Calculated properties

According to r2SCAN+rVV10, CsSr5N10 (space group Cmmm) has an E_form of -0.6 eV per atom. At the the study of a defect (r2SCAN, against HSE06's band edges) level, Cu_{i} in X1-Lu2SiO5 shows a formation energy of the defect with the Fermi level at mid-gap, under growth conditions that favour it of 2.81 eV and an E_f(Cu_i) at EF = E_VBM + Eg/2 with μ_Cu at its elemental value of 2.81 eV. At the r2SCAN meta-GGA level, a (010)-oriented surface of BaNb2O3 (space group Cmcm) shows a specific surface energy of 0.5 J m⁻². At the r2SCAN meta-GGA level, Y2Zn4ThO4S5 (space group P-4m2) shows an atomic volume of 18 Å3/atom. According to the study of a defect (r2SCAN+rVV10, against HSE06's band edges, with one trapped carrier's self-interaction removed), As_{Se} in ordered BeTe0.5Se0.5 (space group Pna2_1) has a formation energy of the defect with the Fermi level at mid-gap, under growth conditions that favour it of -0.22 eV. According to r2SCAN meta-GGA, a (112)-oriented surface of Ir4Ge5 (space group P-4c2) (remark: on (112), nearest to Ge and Ir) has a DFT-r2SCAN reaction barrier for H2O dissociation from the adsorbed molecular precursor of 0.66 eV, an ETS for H2O dissociation in r2SCAN of -0.04 eV and a r²SCAN co-adsorption energy of adjacent H2O fragments of -0.78 eV. According to HSE06+D3, Zn(OH)F (space group P-3m1) has an E_form of -1.7 eV per atom. According to r2SCAN meta-GGA, Al3BC (space group P6_3/mmc) has a net magnetic moment μ of 0.0 μB/atom. Experiment gives MnO2 (P42/mnm) a formation enthalpy of -1.7966 eV/atom (pyrolusite, β). According to r2SCAN+U, beta-MnO2 (space group P4_2/mnm) has an E_form of -1.8 eV per atom. At the r2SCAN meta-GGA level, Tl2TiO3 (space group P21/m) shows an atomic volume of 20 Å3/atom. At the r2SCAN meta-GGA level, Sc9Co4Ga3 (space group P4/mmm) shows a D_calc of 4.92 g cm⁻³, a decomposition energy (negative if stable) of 34 meV per atom, an energy of cohesion of 4.41 eV per atom and a density of states at the Fermi level of 0.45 per eV per atom. According to an optimally tuned hybrid with spin-orbit coupling, ordered Ga0.5Al0.5N (space group Pmc2_1) has a theoretical VBM–CBM gap of 5.0 eV. According to r2SCAN meta-GGA, a (01-12)-oriented surface of MgHfZrCN2 (space group P3m1) has a specific surface energy of 1.4 J m⁻². According to r2SCAN meta-GGA, a (001)-oriented surface of KAgY2F8 (space group P2_1/m) has a specific surface energy of 0.5 J m⁻². At the r2SCAN meta-GGA level, LiCdAl3As4 (space group P-43m) shows an ion-clamped dielectric constant (r²SCAN) of 8.69. According to r2SCAN meta-GGA, a (210)-oriented surface of MoNiB (space group Pnma) (no spin) has a WF of 4.9 eV. According to a learned potential (on structures that it relaxed and DFT didn't), LiNbO3-type PbZnO3 (ion: O, by: vacancy, directions: 3) has an O vacancy migration barrier for 3D diffusion (machine-learning potential) of 0.77 eV. According to r2SCAN meta-GGA, a (130)-oriented surface of ordered In0.8Al0.2As (space group I-4) has a specific surface energy of 0.8 J m⁻². According to r2SCAN meta-GGA, ZrCo2Si2 (space group I4/mmm) has a theoretical VBM–CBM gap of 0.0 eV. According to r2SCAN meta-GGA, a (101)-oriented surface of ordered Na0.5Li0.5CaLuSiO4F2 (space group Fdd2) has a specific surface energy of 0.9 J m⁻². At the a learned potential, on slabs that it relaxed and DFT didn't level, SrCu2(BO3)2 (space group I-42m) shows a weighted surface energy ⟨γ⟩ from the Wulff construction (slabs optimised with an ML potential, not with DFT) of 0.68 J m⁻², a surface area share of the dominant form in the equilibrium morphology (slabs relaxed by ML potential, not DFT) of 87 %, a flatness of the equilibrium crystal shape from slabs relaxed with a machine-learning potential rather than DFT of 1.9, a Wulff shape elongation (MLIP-relaxed slabs, no DFT relaxation) of 1 and a Wulff particle sphericity Ψ (surface slabs relaxed by a machine-learning force field, not DFT) of 0.81. At the r2SCAN meta-GGA level, ordered In0.5Al1.5O3 (space group R3) shows an E_form of -2.9 eV per atom. At the r2SCAN meta-GGA level, the (0001) surface of Zr4Hg2C3 (space group P-3m1) shows a specific surface energy of 1.0 J m⁻². Experiment gives Si (adamantine, Fd-3m) a band gap of 1.12 eV (300 K). At the r2SCAN meta-GGA level, Si (space group C2/m) shows a theoretical VBM–CBM gap of 0.2 eV.